gaseous IrF3, N2 bath gas at 100 Pa, reactant at 10 Pa
functional: unimolecular rate theory on r2SCAN-D4//PBE0-D3(BJ)
remark: the same calculation in ωB97M-V missed its lab check on main-group rates
log10 of an upper bound on the total one-step unimolecular decomposition rate in s⁻¹ (100 °C): -31.9
log10 of an upper bound on the total one-step unimolecular decomposition rate in s⁻¹ (200 °C): -22.6
log10 of an upper bound on the total one-step unimolecular decomposition rate in s⁻¹ (300 °C): -16.6
log10 of an upper bound on the total one-step unimolecular decomposition rate in s⁻¹ (400 °C): -12.4

amorphous Al2O3 with 7.2×10¹⁴ OH/cm², MoO2Cl2 adsorbed on a full inhibitor layer of dichlorodimethylsilane (bound by SiMe2Cl2 + H* → SiC2H6Cl* + HCl; 3.6 per nm²), less one molecule per cell,, supercell area 1.11 nm², p_gas = 10 Pa
functional: transition-state theory on optB88-vdW//r2SCAN+rVV10
remark: not checked against measurements; one patch of a glass that a learned potential made; the slab has a lower form; with estimated vibrations
log10 of the equilibrium fractional coverage by the intact molecule, ignoring reactions (400 °C): -7.4

N vacancy in the near-interface region of SiO2 on polar-face GaN, 1.3 Å into the GaN from interface 1, the Ga face, (0001), of GaN against SiO2, total charge +2, reaction: H in the N vacancy → the vacancy + H on a nearby anion
functional: r2SCAN + harmonic transition-state theory
remark: one path at one site in one model; only H's modes are counted; no tunnelling; not checked against measurements
kinetic isotope effect on the forward rate, hydrogen over deuterium (at 125 °C): 1.6
kinetic isotope effect on the forward rate, hydrogen over deuterium (at 400 °C): 1.5
kinetic isotope effect on the reverse rate, hydrogen over deuterium (at 125 °C): 5.1
kinetic isotope effect on the reverse rate, hydrogen over deuterium (at 400 °C): 2.7

adsorbate-free Cu(111) against model SiOCH (methylated a-SiO2, 2.8 Si-bound CH3 and 1.4 OH per square nanometre), initial uptake of RuO4 after the inhibitor trichloro(propyl)silane (100 Pa; a full layer wherever it stays), precursor partial pressure 10 Pa
functional: transition-state theory on r2SCAN+rVV10 (no better than guessing on published processes)
remark: this method missed its lab check on sticking probabilities; first steps on ideal surfaces, not a film's selectivity; one patch of a glass that a learned potential made; the slab may have a lower form; this approach missed its lab check on selectivity; uptake on Cu(111) is rough; uptake on SiOCH may be too low
log10 of the uptake rate on Cu(111) over that on SiOCH (150 °C): 12.9
log10 of the uptake rate on Cu(111) over that on SiOCH (250 °C): 10.7

amorphous Si3N4 with surface densities of 4.3 NH2 and 4.3 NH per nm², reaction N-H* + WOCl4 → N-WCl4(OH)*, cell footprint 1.16 nm²
functional: ωB97M-V//r2SCAN+rVV10
remark: r2SCAN+rVV10 missed its lab check on barriers; its edge-sharing tetrahedra may be unusually reactive; one patch of a glass that a learned potential made; other bonds change too; the slab has a lower form
transition-state energy (relative to the separated reactants): -0.56 eV

hydroxylated monoclinic HfO2 (-111) facet with 2.3 terminal OH and 2.3 μ-OH groups per nm², F atom (in C5HF6O2; bonded to C; one of 6 alike) of reacted hexafluoroacetylacetone (enol) (split into C5HF6O2 (on Hf) and H (on O)), at a coverage of 0.76/nm²
functional: r2SCAN ΔSCF on r2SCAN+rVV10 geometries
remark: not checked against measurements; other products may be lower
core-level F 1s binding-energy shift (relative to F bonded to C in gaseous Hhfac, 1.35 Å from its heavy neighbour): -0.92 eV
initial-state part of the F 1s shift (relative to F bonded to C in gaseous Hhfac, 1.35 Å from its heavy neighbour): -0.08 eV
final-state (screening) part of the F 1s shift (relative to F bonded to C in gaseous Hhfac, 1.35 Å from its heavy neighbour): -0.84 eV

CH2C adsorbed on Si-terminated HfSi(210) (axes b < c < a)
functional: RPBE//rev-vdW-DF2
remark: the same calculation in rev-vdW-DF2 missed its lab check
formation energy (against CH4(g) and H2(g)): 2.77 eV

amorphous SiO2 with 4.1×10¹⁴ OH/cm², benzaldehyde adsorbed, cell footprint 1.45 nm²
functional: rev-vdW-DF2//r2SCAN+rVV10
remark: not checked against measurements; one patch of a glass that a learned potential made; the slab has a lower form
molecular adsorption energy (negative if bound): -1.26 eV

NF3 adsorbed on Ru(0001), with a quarter layer of O in hcp hollows (2×2), coverage 0.99 per nm², intact
functional: r2SCAN+rVV10
remark: at best metastable, as a reacted form is lower in r2SCAN+rVV10
deformation energy of the surface: 0.07 eV
deformation energy of the adsorbate: 0.00 eV
interaction energy of the deformed adsorbate and surface: -0.78 eV
nonlocal dispersion term of the adsorption energy: -0.31 eV
zero-point energy change on adsorption: 0.02 eV
highest harmonic wavenumber of the adsorbate: 844 cm-1

CF2 on clean Mo(110), associative (non-dissociative) adsorption at 0.89 nm⁻²
functional: r2SCAN+rVV10
remark: this method missed its lab check; at best metastable, as a reacted form is lower in r2SCAN+rVV10
adsorption energy (negative if bound): -2.70 eV

reaction Me-amd* → CH3NC(CH3)NCH2* + H* on Al/Co-terminated CoAl(110), Me-amd: N,N'-dimethylacetamidinate
functional: rev-vdW-DF2
remark: this method missed its lab check; the program warned about an electronic state
activation barrier from the adsorbed reactant: 0.37 eV

the gas-phase ligand exchange MoCl4 + Zn(C2H5)2 → Mo(C2H5)Cl3 + Zn(C2H5)Cl
functional: transition-state theory with Eckart tunneling on r2SCAN-D4//ωB97X-D3(BJ)
remark: not checked against measurements; a lower saddle may exist; overstated, as the saddle lies below the reactants
log10 of the rate constant in cm³ molecule⁻¹ s⁻¹ (100 °C, high-pressure limit): -14.8
log10 of the rate constant in cm³ molecule⁻¹ s⁻¹ (200 °C, high-pressure limit): -14.9
log10 of the rate constant in cm³ molecule⁻¹ s⁻¹ (300 °C, high-pressure limit): -15.0
log10 of the rate constant in cm³ molecule⁻¹ s⁻¹ (400 °C, high-pressure limit): -15.0

bixbyite indium(III) oxide, interstitial As atom (As_i), +3 charge state, 1 × 10²⁰ defects per cm³, excluding phonon scattering by free carriers
functional: r2SCAN + T-matrix and Boltzmann transport
remark: this method missed its lab check on dopants that give free carriers; the defect's scattering is probably a little low; rough, as an atom is too loosely held to be harmonic
lattice thermal conductivity at 200 K: 6.15 W/(m K)
lattice thermal conductivity at 400 K: 4.49 W/(m K)
lattice thermal conductivity at 600 K: 3.67 W/(m K)

SnF4(001), reaction Sn* + 4 F* + Sn(acac)2(g) → Sn vacancy + SnF3(acac)(g) + SnF(acac)(g) at a top Sn atom (originally bonded to 6 F), 1.65 nm² cell
functional: RPBE//r2SCAN+rVV10
remark: r2SCAN+rVV10 missed its lab check on which materials etch
overall reaction energy per atom removed: 0.76 eV

gaseous HiPr-fmd⁺, doublet, cation of: N,N'-diisopropylformamidine
functional: ωB97X-D3(BJ)
zero-point energy: 6.207 eV

Be_i in amorphous Si3N4, charge q = +1, EF − E_VBM = Eg/2, mean of the per-cell minimum-energy sites
functional: r2SCAN+rVV10 on r2SCAN geometries
remark: not checked against measurements; a learned potential made the glass; the guest binds to a flaw of the glass in some cells; charge or spin leaves the guest in some cells
solution energy (against bulk Be): -0.35 eV
solution energy (against a free Be atom): -4.24 eV